Calculated properties

the Σ3 (33-1)/(1 1 13) [1-10] asymmetric tilt grain boundary in iridium, fcc phase was studied in r2SCAN + Landauer transport (remark: this method missed its lab check; may not be converged), where its Sharvin-corrected specific resistance equals 0.401 fΩ m², its mean electron reflectivity seen from the (33-1) grain equals 44.0 %, its mean electron reflectivity seen from the (1 1 13) grain equals 45.1 % and its areal Landauer conductance equals 1.110 ×10¹⁵ S/m².
the Σ = 3 (33-2)_1/(-1 -1 14)_2 asymmetrical [1-10] tilt boundary in b.c.c. tungsten was studied in r2SCAN + Landauer transport (remark: this method missed its lab check; may not be converged), where its Sharvin-corrected specific resistance equals 1.44 fΩ m², its mean electron reflectivity seen from the (33-2) grain equals 54.2 %, its mean electron reflectivity seen from the (-1 -1 14) grain equals 56.3 % and its areal Landauer conductance equals 0.3849 ×10¹⁵ S/m².
Rh (fcc) GB Σ9 (5 5 11)/(1 1 13) (asymmetric tilt about [1-10]) was studied in LAK + Landauer transport (remark: the same calculation in r2SCAN missed its lab check; may depend on the cell's size; the boundary changed form in its last relaxation), where its Sharvin-corrected specific resistance equals 0.386 fΩ m², its mean electron reflectivity seen from the (5 5 11) grain equals 47.3 %, its mean electron reflectivity seen from the (1 1 13) grain equals 48.4 % and its areal Landauer conductance equals 1.240 ×10¹⁵ S/m².
Within LAK + Landauer transport, the asymmetric 46.4° grain boundary (12 -11 5)/(16 -3 -5) (Σ29) in bcc Mo (remark: the same calculation in r2SCAN missed its lab check) is found to have a Sharvin-corrected specific resistance of 1.02 fΩ m², a mean electron reflectivity seen from the (12 -11 5) grain of 53.6 %, a mean electron reflectivity seen from the (16 -3 -5) grain of 55.1 % and an areal Landauer conductance of 0.5306 ×10¹⁵ S/m².
the Σ9 (552)/(-1-12)[1-10] asymmetric tilt grain boundary in CsCl-type IrAl was studied in PBEsol + Landauer transport (remark: the same calculation in r2SCAN missed its lab check on pure metals' clean boundaries; may not be converged), where its Sharvin-corrected specific resistance equals 9.86 fΩ m², its mean electron reflection probability equals 76.3 % and its areal Landauer conductance equals 0.07736 ×10¹⁵ S/m².